DFT results

Compound; Space group; System; Theory; PBEsol equilibrium volume [Å3/atom]; Energy of formation ΔEf (GGA-PBEsol) [eV/atom]
MoRbO3; Pm-3m; compare: mixture; PBEsol; 12.31; -2.042